## hydroxylated (0001) slab of hexagonal La2O3 (OH coverage: 10.0 nm⁻²), surface O atom (bonded to H and 2 La; 0.2 Å above the adsorbate-free surface's top heavy atom) beside reacted F2 (split into 2 × F (on La)), coverage 0.83 × 10¹⁴ cm⁻²
r²SCAN ΔSCF on r²SCAN+rVV10 geometries results
remark: its lab check passed, but had no case like this; one of several forms of this termination; the surface is metastable, as it has a lower form; the substrate's O line converged slowly; other products may be lower
O 1s core-level shift excluding final-state screening, relative to the same line of the substrate: 0.60 eV

## trimethylsilylated α-cristobalite SiO2(101) (2.4 OSiMe3/nm², 2.4 OH/nm²), O atom (in a molecule with no bond to the surface; bonded to C; accepting an H bond from O) of intact adsorbed butanal, coverage 0.61 × 10¹⁴ cm⁻²
r²SCAN ΔSCF on r²SCAN+rVV10 geometries results
remark: not checked against measurements; one of several forms of this termination; at best metastable, as a reacted form is lower
initial-state part of the O 1s shift (relative to O bonded to C in gaseous butanal): 0.51 eV

## bare β-Ga2O3(010), O atom (bonded to Mo) of intact adsorbed MoO2Cl2, coverage 0.73 per nm²
r²SCAN ΔSCF on r²SCAN+rVV10 geometries results
remark: its lab check passed, but had no case like this; the surface is metastable, as it has a lower form; at best metastable, as a reacted form is lower
O 1s core-level shift excluding final-state screening, relative to the same line of the substrate: 1.25 eV

## bare monoclinic HfO2(001), O atom (bonded to O and 2 Hf of the surface) of adsorbed atomic O, coverage 0.95 per nm²
r²SCAN ΔSCF on r²SCAN+rVV10 geometries results
remark: its lab check passed, but had no case like this; the surface is metastable, as it has a lower form
O 1s core-level shift excluding final-state screening, relative to the same line of the substrate: 1.47 eV

## bare Si0.5Ge0.5(100), with buckled dimers (p(2×2)), O atom (bonded to H and C) of intact adsorbed HCOOH, coverage 0.82 per nm²
r²SCAN ΔSCF on r²SCAN+rVV10 geometries results
remark: not checked against measurements; one random arrangement of the alloy
O 1s initial-state CLS relative to the O bonded to H and C in the free HCOOH molecule: 1.56 eV